Calculated properties

YLaCa$_4$N$_4$ (P2/m) was studied in r2SCAN+SOC (remark: doubtful: it includes the strain energy of another functional's geometry), where its energy relative to the composition-weighted average of Ca$_2$LaN$_2$ and Ca$_2$YN$_2$ in their R$\bar{3}$m forms equals 16.33 meV per atom.